{"compound": "Al adatom on the Al-terminated (101) surface of Os2Al3-type Ru2Al3", "system": "without reconstruction, thermodynamically most stable termination", "method": "DFT-PBEsol", "remark": "the same calculation in r2SCAN missed its lab check on pure metals' adatoms; a lower path may exist; this ideal face wouldn't be stable in equilibrium; uses lower magnetic states in which it wasn't relaxed", "migration barrier (across [010]) [eV]": 2.58}
{"compound": "hcp Ru", "system": "diffusion of the Mn_{Ru}-V_{Ru} complex, path: the lowest for long-range travel", "method": "DFT (r2SCAN)", "migration barrier [eV]": 2.21}
{"compound": "AlRu", "space_group": "Pm-3m", "system": "vacancy-mediated Co diffusion, substitutional on the Ru site, paired with V_Ru", "method": "RPBE on r2SCAN geometries", "remark": "not checked against measurements; an upper bound; activation energies built on it missed their lab check", "migration barrier (in all three dimensions) [eV]": 2.06, "top of the highest hop in which the guest moves (above the lowest guest-vacancy pair) [eV]": 1.99}
{"compound": "MoN", "space_group": "Pnma", "system": "Ru migration by the interstitial mechanism, axes b < c < a", "method": "RPBE on r2SCAN geometries", "remark": "not checked against measurements; the perfect host can distort, which makes this less sure", "migration barrier (along [010]) [eV]": 2.48, "migration barrier (within the (001) plane) [eV]": 2.62, "migration barrier (in all three dimensions) [eV]": 2.72, "solution energy at the highest saddle (against bulk Ru) [eV]": 9.11}
{"compound": "anatase O2Ti", "system": "diffusion of interstitial C, path: the lowest for long-range travel, charge +4", "method": "DFT-PBEsol", "remark": "not checked against measurements", "migration barrier [eV]": 1.19, "migration volume (positive if pressure raises the barrier) [Å³]": 1.4, "slope of the migration barrier with tensile biaxial strain in the (001) plane [meV/%]": -57, "slope of the migration barrier with tensile strain under uniaxial stress along [100] (minimum over orientations) [meV/%]": -34, "slope of the migration barrier with tensile strain under uniaxial stress along [100] (maximum over orientations) [meV/%]": -13}
{"compound": "Ni vacancy on Ni/Si-terminated fluorite NiSi2(331)", "system": "without reconstruction, thermodynamically most stable termination", "method": "RPBE", "remark": "the same calculation in r2SCAN missed its lab check on pure metals' adatoms; its lowest form is Si vacancy plus Si on Ni's site; a lower path may exist; this ideal face wouldn't be stable in equilibrium", "migration barrier (along [-110]) [eV]": 1.37, "saddle-point energy relative to the unreconstructed defect (along [-110]) [eV]": 1.05}
{"compound": "HfN", "space_group": "Fm-3m", "system": "diffusion of interstitial Mo", "method": "RPBE on r2SCAN geometries", "remark": "not checked against measurements", "migration barrier (in all three dimensions) [eV]": 1.39, "solution energy at the highest saddle (against bulk Mo) [eV]": 11.40}
{"compound": "Al5Mo", "space_group": "R-3c", "system": "Al–Mo vacancy pair", "method": "DFT-PBEsol", "remark": "the same calculation in r2SCAN missed its lab check on diffusion in compounds; a lower path may exist", "migration barrier (in the basal plane) [eV]": 3.56, "activation energy of diffusion, formation plus migration (in the basal plane, stoichiometric crystal at 300 °C) [eV]": 5.62}